{"formula": "CaFe2O4-type strontium yttrate", "case": "1s core orbital of oxygen, reference: IrO2, in space group 136", "xc": "r2SCAN meta-GGA", "binding energy from the valence band top [eV]": 527.51, "binding energy shift [eV]": -2.49, "initial state part of the shift [eV]": -4.10, "screening part of the shift [eV]": 1.61}
{"formula": "ZrMoP", "sg": "P-62m", "xc": "r2SCAN meta-GGA", "highest phonon frequency [cm-1]": 435, "mean phonon frequency [cm-1]": 237, "Debye temperature of the mean phonon frequency [K]": 455, "widest phonon gap [cm-1]": 30, "zero point energy [meV/atom]": 44.2, "isochoric specific heat at 298 K [J/(g K)]": 0.305}
{"formula": "monoclinic AsP3", "sg": "Cm, No. 8", "xc": "r²SCAN with spin–orbit coupling", "remark": "The undoped crystal's own electrons and holes change the coefficient by 10 μV/K or more up to 10¹⁹ per cm³ at 300 K, up to 10²⁰ at 600 K and up to 10²⁰ at 900 K, and the second set's often at heavier doping and lower temperature too. Those values, of which some even have their sign reversed, hang on the gap, and on giving electrons and holes the same relaxation time. r2SCAN usually makes a gap too narrow. HSE06 gives these bands a gap of 0.55 eV", "undoped conductivity over relaxation time (best conducting, 300 K) [×10¹⁸ per Ω m s]": 0.23, "undoped conductivity over relaxation time (best conducting, 600 K) [×10¹⁸ per Ω m s]": 3.0, "undoped conductivity over relaxation time (best conducting, 900 K) [×10¹⁸ per Ω m s]": 8.7, "undoped conductivity over relaxation time (second, 300 K) [×10¹⁸ per Ω m s]": 0.17, "undoped conductivity over relaxation time (second, 600 K) [×10¹⁸ per Ω m s]": 2.3, "undoped conductivity over relaxation time (second, 900 K) [×10¹⁸ per Ω m s]": 6.8}
{"formula": "CaLa2PtO6", "sg": "P21/c", "case": "at 300 K", "xc": "r2SCAN meta-GGA", "cubic forces at classical thermal displacements percent of harmonic": 16, "four phonon percent of heat carrying phonons scattering": 9, "tunnelling percent of conductivity": 10}
{"formula": "ZnGa2SeS3", "sg": "P1", "xc": "r2SCAN meta-GGA", "largest shear thickness coupling k2 [%]": 0.5, "largest clamped film e31f [C/m²]": 0.13, "largest harvesting figure [GPa]": 0.22}
{"formula": "tetragonal copper magnesium tin selenide (Cu2MgSnSe4)", "sg": "P-42m, No. 111", "xc": "r2SCAN meta-GGA", "remark": "may be too low, without LO-TO splitting", "highest phonon frequency [cm-1]": 313}
{"formula": "tetragonal lead disulfide (PbS2)", "sg": "I4/mcm, No. 140", "case": "n-type carriers", "xc": "HSE06 with spin–orbit coupling", "highest power factor over relaxation time (300 K) [×10¹⁰ W/(m K² s)]": 6.9, "highest power factor over relaxation time (600 K) [×10¹⁰ W/(m K² s)]": 18, "highest power factor over relaxation time (900 K) [×10¹⁰ W/(m K² s)]": 31}
{"formula": "Sr2CaWO6", "sg": "P21/c", "case": "electrons", "xc": "r²SCAN with spin–orbit coupling", "Seebeck coefficient at 300 K (doping 1e+18 per cm³) [μV/K]": -559, "Seebeck coefficient at 300 K (doping 1e+19 per cm³) [μV/K]": -365, "Seebeck coefficient at 300 K (doping 1e+20 per cm³) [μV/K]": -198, "Seebeck coefficient at 300 K (doping 1e+21 per cm³) [μV/K]": -92}